First-principles data

Formula, Case, Functional, Remark, E_rel of the parent crystal (reference: bulk monoclinic P21/c) [meV per cation]
a free-standing (100) film of 6 cation layers cut from cubic (Fm-3m) HfO2, "bare, held to its symmetry", r2SCAN on r2SCAN+rVV10 geometries, not checked against measurements, 233.2
"free-standing ZrO2 slab (parent phase: polar orthorhombic Pca21, orientation: (111), cation layers: 5)", "polar axis c, with 3 H2O taken up on each face per 46 Å² cell", one-shot HSE06 on r2SCAN+rVV10 orbitals and geometries, not checked against measurements, 62.4
unsupported (100) nanosheet comprising 4 cationic layers of t-Hf0.5Zr0.5O2 (P42/nmc), "indexed on a 3.6 × 3.6 × 5.2 Å cell, Hf and Zr in alternate planes, bare", r2SCAN+rVV10, not checked against measurements, 94.5